First-principles data

When Nd3Co11B4 in P6/mmm is calculated with r2SCAN, the mass density is 8.48 g/cm^3, the ΔE vs. competing phases is 73 meV/atom and the DOS at the Fermi level is 0.71 per eV per atom.
When Ni5PbGeBi in I4mm is calculated with r2SCAN+rVV10, the cell volume per atom is 16.2 Å³/atom.